Relaxed structures from a DFT study of these cases:
- Al on Ga's site with added H near the interface of amorphous SiO2 on β-Ga2O3(-201)
- Al on Ga's site near the interface of amorphous SiO2 on β-Ga2O3(-201)

They can include metastable forms and reference structures, such as a clean host or a free molecule. Learned potentials proposed many of the starting structures, and made any amorphous part.

A periodic cell (AlGa59O156Si33, charge +1, net moment 1 μB), relaxed in r2SCAN:
249
Lattice="10.5862 0 0 0.3246 10.5813 0 0 0 27.0751" pbc="T T T"
Ga 4.104 6.84 0.303
Ga 8.003 0.603 0.371
Ga 10.274 2.898 0.634
Ga 1.768 4.771 0.688
O 9.789 1.117 0.845
O 3.519 5.174 0.864
O 5.828 7.181 0.904
O 8.06 9.405 0.902
O 1.432 3.041 1.137
O 8.977 6.542 1.058
O 2.073 0.338 1.227
Ga 6.385 8.847 1.305
O 10.77 8.891 1.271
O 6.958 1.647 1.425
O 3.044 8.006 1.389
O 4.125 2.391 1.485
O 6.305 4.488 1.467
O 5.147 10.12 1.525
O 9.088 3.862 1.589
O 0.849 5.978 1.705
Ga 4.566 4.101 2.22
Ga 0.162 0.089 2.276
Ga 5.327 1.222 2.336
Ga 7.454 3.249 2.306
Ga 6.594 6.118 2.332
Ga 9.045 8.465 2.271
Ga 2.483 2.105 2.411
Ga 1.488 7.554 2.429
Ga 3.532 9.616 2.407
Ga 9.707 5.466 2.536
O 7.208 8.007 2.978
O 0.8 1.528 3.329
O 1.72 9.321 3.335
O 9.536 10.062 3.269
O 2.996 3.681 3.424
O 5.093 5.688 3.403
O 10.055 7.294 3.419
O 3.497 0.75 3.461
O 5.794 2.885 3.462
O 7.968 5.323 3.456
O 6.364 0.118 3.654
O 8.534 2.298 3.678
O 4.535 8.556 3.69
O 0.137 4.397 3.76
O 2.323 6.553 3.811
Ga 8.041 0.615 4.158
Ga 10.238 2.693 4.198
Ga 1.856 4.829 4.237
Ga 6.201 9.052 4.247
Ga 4.054 6.884 4.266
Ga 1.569 9.423 5.219
Ga 3.423 0.948 5.294
Ga 5.601 3.096 5.259
Ga 7.789 5.224 5.291
Ga 9.959 7.321 5.278
O 5.096 1.43 5.893
O 7.282 3.565 5.897
O 9.468 5.663 5.915
O 1.038 7.788 5.883
O 3.23 9.859 5.877
O 0.076 0.042 6.007
O 6.592 6.419 6.021
O 8.744 8.517 5.981
O 7.9 0.723 6.051
O 2.271 2.152 6.08
O 10.102 2.821 6.081
O 4.451 4.269 6.091
O 1.696 4.933 6.113
O 3.865 7.047 6.12
O 6.029 9.175 6.083
Ga 9.421 10.041 7
Ga 6.113 0.37 7.093
Ga 0.714 1.567 7.064
Ga 8.318 2.464 7.074
Ga 2.906 3.682 7.106
Ga 10.52 4.557 7.108
Ga 5.064 5.806 7.095
Ga 2.099 6.681 7.095
Ga 7.219 7.921 7.067
Ga 4.253 8.812 7.127
O 9.515 1.219 8.079
O 1.124 3.321 8.148
O 3.303 5.432 8.139
O 5.475 7.568 8.11
O 2.705 8.214 8.134
O 7.638 9.679 8.051
O 6.793 1.859 8.203
O 8.961 3.954 8.191
O 0.555 6.089 8.15
O 4.902 10.362 8.155
O 1.702 0.503 8.331
O 6.101 4.75 8.335
O 8.258 6.84 8.29
O 10.405 8.968 8.269
O 3.924 2.63 8.381
Ga 9.95 7.285 8.832
Ga 3.383 0.955 8.948
Ga 5.611 3.082 8.932
Ga 7.785 5.173 8.899
Ga 1.515 9.401 8.855
Ga 9.369 1.362 9.908
Ga 7.498 9.784 9.869
Ga 0.999 3.434 10.004
Ga 3.173 5.552 9.985
Ga 5.322 7.704 9.963
O 7.061 8.076 10.444
O 9.175 10.269 10.438
O 4.865 6.009 10.525
O 0.434 1.794 10.585
O 2.668 3.898 10.613
O 2.051 6.801 10.748
O 9.779 7.31 10.705
O 4.238 8.946 10.718
O 1.316 9.428 10.701
O 3.183 1.137 10.777
O 5.645 3.26 10.8
O 7.676 5.292 10.791
O 10.412 4.618 10.859
O 6.198 0.179 11.112
O 8.354 2.366 11.197
Al 8.052 7.058 11.596
Ga 10.221 9.169 11.644
Ga 0.535 6.198 11.672
Ga 2.712 8.385 11.72
Ga 5.771 4.935 11.828
Ga 1.473 0.712 11.884
Ga 8.851 4.162 11.866
Ga 6.441 1.997 12.025
Ga 3.533 2.849 12.02
Ga 4.589 10.497 11.994
O 8.587 8.628 12.496
O 6.411 6.622 12.577
O 10.377 0.18 12.653
O 2.897 10.013 12.702
O 4.758 1.629 12.758
O 4.215 4.468 12.844
O 0.647 7.856 12.831
Ga 7.305 9.848 12.791
Ga 9.176 1.476 12.903
O 1.931 2.317 12.917
O 8.966 5.934 12.87
O 1.45 5.165 12.989
O 3.659 7.302 12.987
O 6.908 3.706 13.157
O 7.501 0.93 13.302
O 9.702 3.172 13.298
O 5.63 9.454 13.288
Ga 3.1 5.721 13.644
Ga 0.863 3.561 13.734
Ga 5.333 7.722 13.772
Si 8.465 6.368 14.401
O 7.228 7.429 14.416
Si 0.507 7.875 14.47
Si 6.968 3.78 14.837
O 0.845 9.36 14.947
O 1.612 6.834 15.041
O 9.704 7.213 15.028
O 7.971 5.026 15.159
O 0.718 4.186 15.441
O 4.707 7.256 15.402
O 7.565 2.434 15.491
O 5.494 4.007 15.506
O 9.251 0.372 15.614
O 3.121 5.148 15.65
Si 1.481 5.484 15.967
Si 0.471 10.424 16.107
O 1.149 1.116 16.304
Si 8.073 1.196 16.395
O 3.218 2.781 16.41
Si 4.163 4.085 16.415
Si 4.786 8.031 16.779
O 6.835 0.299 16.919
O 3.854 9.377 16.857
O 6.337 8.446 17.106
Si 2.113 1.991 17.304
O 0.92 5.94 17.377
O 0.49 9.524 17.436
O 8.878 1.714 17.687
O 4.454 4.564 17.935
O 4.198 7.128 18.004
Si 6.724 9.734 18.009
O 3.035 1.066 18.231
O 8.062 4.134 18.169
O 1.278 2.946 18.318
Si 3.784 10.108 18.318
O 9.113 6.417 18.7
Si 8.416 2.714 18.849
Si 4.841 5.899 18.82
O 6.443 6.122 18.791
Si 10.733 6.265 18.772
O 5.34 10.069 18.842
Si 0.965 9.199 18.952
O 7.966 9.453 19.017
Si 7.868 5.454 19.095
O 2.549 9.456 19.163
O 0.732 7.649 19.311
O 7.046 2.181 19.54
Si 0.595 3.431 19.724
O 0.515 5.044 19.743
O 9.687 2.817 19.84
O 10.511 10.089 19.831
O 4.284 5.882 20.334
Si 8.968 9.764 20.267
O 7.86 4.964 20.634
Si 6.911 1.544 21.036
O 8.056 0.422 21.094
O 1.385 3.036 21.053
O 5.451 0.889 21.255
O 9.084 8.531 21.312
O 3.289 10.287 21.726
Si 4.368 5.579 21.945
Si 7.274 4.338 22.018
O 7.31 2.719 22.067
Si 4.116 0.815 22.165
O 3.52 2.296 22.203
O 5.709 4.705 22.172
Si 2.31 3.333 22.343
O 2.999 4.795 22.339
O 0.867 8.788 22.54
Si 9.807 8.649 22.767
Si 2.146 9.776 22.824
O 4.499 6.869 22.922
O 8.248 4.912 23.163
O 1.171 0.581 23.315
O 9.259 10.004 23.491
O 9.304 7.341 23.584
O 4.562 0.49 23.684
O 1.434 3.1 23.715
O 3.053 9.185 24.022
Si 8.252 6.211 24.128
O 6.715 6.628 24.259
Si 0.899 1.726 24.396
Si 5.203 7.167 24.386
Si 4.394 9.886 24.646
O 9.906 1.604 24.747
O 5.508 8.745 24.681
Si 8.98 0.242 24.884
O 8.707 5.786 25.605
O 4.261 6.65 25.581
O 7.662 0.718 25.66
O 1.647 1.438 25.824
O 9.917 9.7 25.907
O 4.07 10.484 26.12
O 0.23 7.228 26.308
O 1.798 9.378 26.334
Si 2.249 0.177 26.664
O 10.714 4.635 26.713
Si 0.366 8.781 26.688
Si 9.781 6.038 26.758

A periodic cell (AlGa59O156Si33, charge +2), relaxed in r2SCAN:
249
Lattice="10.5862 0 0 0.3246 10.5813 0 0 0 27.0751" pbc="T T T"
Ga 4.118 6.821 0.298
Ga 8.016 0.593 0.362
Ga 10.289 2.892 0.613
Ga 1.783 4.762 0.675
O 9.798 1.114 0.843
O 3.532 5.163 0.877
O 5.84 7.167 0.899
O 8.076 9.396 0.896
O 1.437 3.042 1.149
O 8.999 6.545 1.06
O 2.078 0.34 1.226
Ga 6.4 8.835 1.272
O 10.79 8.884 1.266
O 6.976 1.635 1.424
O 3.058 7.995 1.378
O 4.137 2.384 1.476
O 6.32 4.483 1.463
O 5.163 10.107 1.509
O 9.108 3.854 1.583
O 0.868 5.964 1.704
Ga 4.582 4.091 2.212
Ga 0.176 0.084 2.264
Ga 5.34 1.212 2.315
Ga 7.471 3.242 2.288
Ga 6.609 6.112 2.327
Ga 9.061 8.45 2.255
Ga 2.496 2.096 2.403
Ga 1.5 7.548 2.413
Ga 3.545 9.607 2.383
Ga 9.727 5.456 2.525
O 7.222 7.997 2.969
O 0.816 1.514 3.332
O 1.737 9.311 3.325
O 9.55 10.052 3.26
O 3.513 0.738 3.446
O 3.017 3.665 3.431
O 7.989 5.319 3.449
O 5.114 5.678 3.408
O 10.077 7.286 3.412
O 5.81 2.878 3.451
O 6.367 0.12 3.653
O 8.541 2.302 3.679
O 4.538 8.555 3.687
O 0.146 4.398 3.77
O 2.33 6.554 3.812
Ga 8.052 0.611 4.127
Ga 10.253 2.686 4.176
Ga 1.873 4.823 4.217
Ga 4.064 6.879 4.246
Ga 6.211 9.045 4.219
Ga 5.62 3.087 5.24
Ga 1.592 9.409 5.199
Ga 3.442 0.937 5.271
Ga 7.812 5.208 5.274
Ga 9.986 7.305 5.26
O 5.105 1.428 5.894
O 7.292 3.56 5.907
O 9.482 5.659 5.925
O 1.054 7.785 5.894
O 3.243 9.857 5.882
O 0.101 0.027 5.998
O 7.919 0.713 6.032
O 6.617 6.4 6.022
O 8.772 8.498 5.974
O 2.294 2.138 6.072
O 10.12 2.81 6.071
O 4.474 4.255 6.09
O 1.721 4.925 6.105
O 3.884 7.039 6.112
O 6.045 9.162 6.065
Ga 0.734 1.553 7.036
Ga 7.242 7.91 7.036
Ga 9.443 10.03 6.966
Ga 6.135 0.355 7.058
Ga 8.343 2.446 7.05
Ga 2.926 3.67 7.082
Ga 10.546 4.543 7.086
Ga 5.083 5.795 7.072
Ga 2.126 6.671 7.081
Ga 4.273 8.801 7.105
O 7.66 9.668 8.02
O 9.533 1.202 8.068
O 1.149 3.308 8.129
O 3.333 5.429 8.141
O 0.588 6.071 8.148
O 5.494 7.559 8.098
O 2.732 8.203 8.142
O 6.818 1.834 8.197
O 8.986 3.935 8.189
O 4.931 10.343 8.158
O 1.711 0.502 8.329
O 6.101 4.751 8.346
O 8.27 6.838 8.291
O 10.412 8.975 8.273
O 3.935 2.626 8.379
Ga 9.976 7.275 8.782
Ga 1.531 9.396 8.828
Ga 3.401 0.944 8.912
Ga 5.634 3.062 8.894
Ga 7.8 5.158 8.853
Ga 7.505 9.79 9.817
Ga 9.386 1.348 9.888
Ga 5.346 7.705 9.934
Ga 1.031 3.421 9.971
Ga 3.223 5.545 9.977
O 7.084 8.083 10.423
O 9.164 10.268 10.459
O 0.439 1.798 10.586
O 2.688 3.899 10.61
O 4.898 6.034 10.586
O 9.817 7.308 10.672
O 4.273 8.924 10.745
O 1.33 9.424 10.689
O 3.184 1.124 10.754
O 5.668 3.241 10.773
O 10.451 4.619 10.823
O 7.687 5.29 10.767
O 2.098 6.788 10.771
O 6.197 0.157 11.09
O 8.357 2.359 11.175
Al 8.137 7.058 11.493
Ga 10.231 9.163 11.632
Ga 0.568 6.187 11.659
Ga 2.713 8.389 11.686
Ga 8.901 4.127 11.787
Ga 5.808 4.887 11.798
Ga 1.48 0.704 11.871
Ga 4.593 10.516 11.941
Ga 6.456 1.992 12.003
Ga 3.537 2.84 11.997
O 8.581 8.585 12.508
O 10.388 0.169 12.643
O 6.53 6.694 12.575
O 4.769 1.629 12.73
Ga 7.319 9.845 12.705
O 2.921 10 12.695
O 4.242 4.46 12.82
O 9.002 5.876 12.815
O 0.601 7.849 12.826
Ga 9.187 1.46 12.911
O 1.945 2.305 12.91
O 1.452 5.148 12.991
O 3.603 7.302 13.049
O 6.884 3.736 13.162
O 7.503 0.92 13.268
O 9.707 3.163 13.269
O 5.654 9.506 13.312
Ga 3.105 5.658 13.627
Ga 0.865 3.535 13.735
Ga 5.05 7.963 13.934
O 6.915 6.961 13.978
Si 8.452 6.257 14.309
Si 0.381 7.902 14.459
Si 6.928 3.784 14.845
O 9.483 7.322 14.939
O 0.762 9.372 14.946
O 1.42 6.835 15.066
O 7.995 4.995 15.187
O 0.687 4.164 15.435
O 7.497 2.428 15.482
O 5.461 4.074 15.501
O 4.698 7.301 15.529
O 9.228 0.42 15.606
O 3.073 5.208 15.613
Si 1.41 5.482 15.97
Si 0.441 10.456 16.114
O 1.141 1.133 16.299
Si 8.054 1.228 16.413
O 3.174 2.846 16.386
Si 4.122 4.146 16.409
Si 4.771 8.087 16.91
O 3.839 9.426 16.907
O 6.829 0.329 16.957
O 6.331 8.487 17.162
Si 2.088 2.037 17.299
O 0.875 5.899 17.399
O 0.46 9.562 17.443
O 8.884 1.768 17.674
O 4.402 4.631 17.921
O 4.177 7.188 18.118
Si 6.715 9.783 18.064
O 3.048 1.143 18.22
O 8.063 4.16 18.197
O 1.253 2.983 18.314
Si 3.765 10.185 18.36
O 9.102 6.442 18.745
O 6.426 6.129 18.791
Si 10.721 6.28 18.805
Si 8.428 2.738 18.869
Si 4.826 5.915 18.869
O 5.321 10.119 18.877
Si 0.941 9.238 18.962
Si 7.854 5.474 19.128
O 7.951 9.477 19.059
O 2.514 9.545 19.181
O 0.746 7.674 19.286
O 7.068 2.175 19.548
Si 0.603 3.455 19.746
O 0.514 5.07 19.785
O 10.486 10.113 19.847
O 9.696 2.835 19.861
Si 8.955 9.774 20.311
O 4.288 5.852 20.378
O 7.823 4.984 20.662
O 1.427 3.043 21.046
O 8.027 0.417 21.145
Si 6.905 1.559 21.053
O 5.425 0.946 21.237
O 9.097 8.523 21.325
O 3.288 10.315 21.736
Si 4.365 5.576 21.998
O 7.315 2.729 22.08
Si 7.265 4.346 22.053
Si 4.122 0.83 22.188
O 5.7 4.698 22.235
O 3.511 2.302 22.301
Si 2.301 3.344 22.377
O 2.988 4.806 22.385
O 0.885 8.791 22.543
Si 9.829 8.638 22.778
Si 2.156 9.788 22.838
O 4.507 6.885 22.944
O 8.258 4.911 23.183
O 1.169 0.582 23.342
O 9.268 9.989 23.495
O 9.337 7.328 23.593
O 4.631 0.447 23.669
O 1.383 3.117 23.718
O 3.074 9.195 24.026
Si 8.268 6.215 24.138
O 6.736 6.656 24.253
Si 0.87 1.737 24.404
Si 5.216 7.163 24.411
O 9.877 1.606 24.746
Si 4.411 9.892 24.661
O 5.499 8.732 24.774
Si 8.972 0.231 24.882
O 8.711 5.792 25.619
O 4.276 6.595 25.585
O 7.648 0.692 25.658
O 1.608 1.466 25.844
O 9.926 9.7 25.911
O 4.064 10.546 26.106
O 0.251 7.226 26.306
O 1.811 9.391 26.328
Si 2.241 0.202 26.657
O 0.144 4.632 26.705
Si 0.383 8.782 26.68
Si 9.8 6.04 26.755

A periodic cell (AlGa59O156Si33), relaxed in r2SCAN:
249
Lattice="10.5862 0 0 0.3246 10.5813 0 0 0 27.0751" pbc="T T T"
Ga 4.105 6.849 0.308
Ga 8.002 0.601 0.383
Ga 10.273 2.894 0.651
Ga 1.768 4.769 0.695
O 9.794 1.109 0.842
O 3.522 5.173 0.839
O 5.832 7.183 0.904
O 8.057 9.4 0.9
O 1.438 3.031 1.119
O 8.974 6.537 1.052
O 2.08 0.332 1.224
Ga 6.384 8.847 1.335
O 10.768 8.889 1.268
O 6.95 1.647 1.421
O 3.041 8.008 1.391
O 4.126 2.385 1.485
O 6.304 4.479 1.464
O 5.142 10.12 1.53
O 9.079 3.863 1.583
O 0.843 5.983 1.694
Ga 4.566 4.096 2.222
Ga 0.163 0.081 2.286
Ga 7.451 3.243 2.32
Ga 6.593 6.11 2.331
Ga 9.044 8.463 2.277
Ga 5.326 1.218 2.353
Ga 2.484 2.1 2.414
Ga 1.488 7.549 2.44
Ga 3.535 9.613 2.428
Ga 9.702 5.464 2.543
O 7.212 7.999 2.981
O 0.799 1.528 3.319
O 1.717 9.317 3.337
O 9.535 10.056 3.268
O 2.988 3.685 3.405
O 5.086 5.683 3.388
O 10.051 7.287 3.42
O 3.497 0.748 3.47
O 5.792 2.877 3.467
O 7.962 5.312 3.454
O 6.377 0.097 3.644
O 8.542 2.277 3.665
O 0.142 4.38 3.738
O 4.551 8.539 3.682
O 2.33 6.538 3.799
Ga 8.044 0.603 4.182
Ga 10.238 2.684 4.211
Ga 1.853 4.82 4.247
Ga 4.057 6.873 4.276
Ga 6.209 9.042 4.271
Ga 1.55 9.421 5.235
Ga 3.422 0.935 5.316
Ga 5.601 3.081 5.276
Ga 7.779 5.226 5.3
Ga 9.941 7.321 5.291
O 5.105 1.407 5.885
O 7.291 3.554 5.875
O 9.471 5.647 5.895
O 1.034 7.77 5.863
O 3.224 9.836 5.855
O 0.058 0.038 6.015
O 6.581 6.422 6.012
O 8.727 8.517 5.983
O 7.896 0.715 6.059
O 2.264 2.143 6.085
O 10.1 2.812 6.082
O 4.443 4.258 6.085
O 1.685 4.915 6.109
O 3.856 7.031 6.117
O 6.021 9.166 6.092
Ga 9.395 10.037 7.04
Ga 6.104 0.36 7.137
Ga 0.705 1.559 7.089
Ga 8.308 2.46 7.082
Ga 2.902 3.669 7.124
Ga 10.513 4.546 7.117
Ga 5.06 5.793 7.107
Ga 2.087 6.667 7.093
Ga 7.205 7.924 7.1
Ga 4.24 8.799 7.132
O 9.505 1.216 8.09
O 3.282 5.413 8.125
O 0.543 6.08 8.14
O 5.459 7.548 8.104
O 2.687 8.2 8.118
O 7.622 9.67 8.089
O 4.861 10.355 8.122
O 6.786 1.878 8.179
O 1.111 3.312 8.164
O 8.958 3.947 8.183
O 1.707 0.488 8.328
O 6.109 4.727 8.322
O 8.259 6.814 8.268
O 10.409 8.95 8.257
O 3.928 2.615 8.383
Ga 9.939 7.276 8.839
Ga 7.786 5.158 8.915
Ga 1.513 9.392 8.86
Ga 3.385 0.945 8.976
Ga 5.607 3.071 8.969
Ga 9.345 1.341 9.929
Ga 0.96 3.419 10.04
Ga 3.13 5.528 9.978
Ga 5.302 7.66 9.973
Ga 7.436 9.786 9.961
O 7.038 8.045 10.424
O 9.151 10.249 10.419
O 4.824 5.963 10.478
O 0.412 1.767 10.589
O 2.638 3.879 10.62
O 9.773 7.283 10.692
O 4.205 8.913 10.678
O 1.309 9.417 10.695
O 5.981 0.352 10.81
O 3.152 1.144 10.79
O 5.638 3.253 10.825
O 7.689 5.265 10.786
O 2.019 6.775 10.751
O 10.364 4.57 10.931
O 8.316 2.301 11.258
Al 7.998 7.03 11.602
Ga 10.208 9.165 11.616
Ga 0.49 6.183 11.682
Ga 2.702 8.369 11.725
Ga 5.754 4.942 11.816
Ga 1.487 0.694 11.902
Ga 4.668 10.453 11.947
Ga 6.428 1.836 11.952
Ga 3.55 2.807 12.015
Ga 8.769 4.152 11.978
O 8.614 8.603 12.432
O 6.413 6.524 12.587
O 10.378 0.161 12.651
O 2.941 9.999 12.683
O 4.771 1.594 12.778
O 4.211 4.428 12.845
O 0.69 7.862 12.819
Ga 9.13 1.418 12.92
O 1.933 2.305 12.929
O 8.944 5.992 12.912
O 1.424 5.163 13.007
O 3.663 7.284 12.982
O 6.98 3.717 13.156
O 5.697 9.389 13.184
O 7.487 0.744 13.325
O 9.685 3.115 13.345
Ga 7.482 9.511 13.519
Ga 3.099 5.694 13.591
Ga 0.848 3.543 13.729
Ga 5.397 7.643 13.696
Si 8.408 6.594 14.404
Si 0.56 7.887 14.453
O 7.384 7.87 14.541
Si 6.986 3.882 14.816
O 0.871 9.385 14.934
O 1.671 6.865 15.047
O 9.78 7.225 15.032
O 7.796 5.268 15.148
O 0.742 4.194 15.442
O 4.827 7.241 15.379
O 7.653 2.556 15.495
O 5.498 3.979 15.493
O 9.245 0.392 15.597
O 3.144 5.159 15.645
Si 1.506 5.502 15.942
Si 0.478 10.448 16.078
O 1.129 1.159 16.273
Si 8.09 1.27 16.366
O 3.227 2.791 16.413
Si 4.176 4.093 16.397
Si 4.844 8.037 16.741
O 3.897 9.381 16.82
O 6.839 0.359 16.866
O 6.367 8.486 17.141
Si 2.099 2.015 17.28
O 0.948 5.951 17.364
O 0.505 9.566 17.423
O 8.886 1.724 17.689
O 4.475 4.571 17.923
O 4.228 7.142 17.966
Si 6.739 9.806 17.986
O 2.989 1.057 18.204
O 8.061 4.146 18.158
O 1.275 2.964 18.313
Si 3.797 10.117 18.274
Si 10.744 6.282 18.741
O 9.123 6.43 18.67
Si 8.417 2.73 18.844
Si 4.851 5.914 18.793
O 6.453 6.139 18.795
O 5.351 10.151 18.811
Si 0.989 9.216 18.927
O 7.988 9.55 19
Si 7.879 5.471 19.076
O 2.581 9.434 19.13
O 0.726 7.67 19.287
O 7.048 2.196 19.541
Si 0.593 3.455 19.712
O 0.513 5.069 19.729
O 9.685 2.841 19.837
O 10.551 10.113 19.825
O 4.281 5.906 20.309
Si 9.001 9.812 20.25
O 7.888 4.984 20.619
Si 6.935 1.56 21.041
O 8.111 0.471 21.096
O 1.37 3.065 21.051
O 5.494 0.87 21.285
O 9.09 8.571 21.292
O 3.31 10.282 21.712
Si 4.377 5.597 21.917
Si 7.29 4.364 21.998
O 3.534 2.306 22.122
O 7.317 2.746 22.065
O 5.724 4.733 22.138
Si 4.126 0.823 22.151
Si 2.326 3.34 22.32
O 3.017 4.801 22.321
O 0.874 8.798 22.523
Si 9.811 8.672 22.751
Si 2.155 9.783 22.806
O 4.502 6.88 22.905
O 8.257 4.935 23.15
O 1.182 0.594 23.28
O 9.274 10.024 23.488
O 9.302 7.363 23.561
O 4.514 0.544 23.695
O 1.481 3.095 23.709
O 3.05 9.196 24.014
Si 8.259 6.23 24.12
O 6.719 6.639 24.251
Si 0.933 1.722 24.387
Si 5.211 7.193 24.366
O 5.527 8.779 24.601
Si 4.393 9.899 24.633
O 9.942 1.605 24.749
Si 9.003 0.25 24.889
O 8.72 5.802 25.592
O 4.274 6.707 25.575
O 7.687 0.733 25.662
O 1.693 1.417 25.802
O 9.928 9.693 25.899
O 4.089 10.447 26.127
O 0.235 7.226 26.305
O 1.804 9.37 26.332
Si 2.267 0.16 26.669
O 10.713 4.632 26.711
Si 0.371 8.777 26.692
Si 9.786 6.037 26.761
